[DFT-PBEsol] GeHgMg₂ [No. 225] (remark: without LO-TO splitting): highest phonon wavenumber at q = 0 (without LO–TO splitting) = 199 1/cm
[DFT-PBEsol] NbCoIrSi2 [I-4m2] (remark: without LO-TO splitting): highest phonon wavenumber at q = 0 (without LO–TO splitting) = 585 1/cm
[MACE-MPA-0 (machine-learned potential)] H₆Mg₂Sr [No. 123], at 8 gigapascals (remark: without LO-TO splitting): highest phonon wavenumber at q = 0 (without LO–TO splitting) = 2092 1/cm
[DFT-r2SCAN] CsRbMg2As2 [P4mm] (remark: without LO-TO splitting): highest phonon wavenumber at q = 0 (without LO–TO splitting) = 291 1/cm
[DFT-r2SCAN] Sn7Se2Te5 [C2/m] (remark: doubtful: differences from other cells or methods may come from unequal k-meshes, smearings or other settings; without LO-TO splitting): highest phonon wavenumber at q = 0 (without LO–TO splitting) = 129 1/cm
[EAM (force field)] Ag₄Au₃ [No. 71], [010] axis strained uniaxially by +2.4% (remark: without LO-TO splitting): highest phonon wavenumber at q = 0 (without LO–TO splitting) = 165 1/cm
[SevenNet-l3i5 (machine-learned potential)] AgAlCo₂ [No. 156], under uniaxial strain of +2% in the [11̄00] direction, other dimensions fixed (remark: without LO-TO splitting): highest phonon wavenumber at q = 0 (without LO–TO splitting) = 296 1/cm
[r2SCAN+rVV10] ordered Bi₂Se₀.₅Te₂.₅ [No. 166], under uniaxial strain of +1.6% in the [11̄00] direction, other dimensions fixed (remark: without LO-TO splitting): highest phonon wavenumber at q = 0 (without LO–TO splitting) = 150 1/cm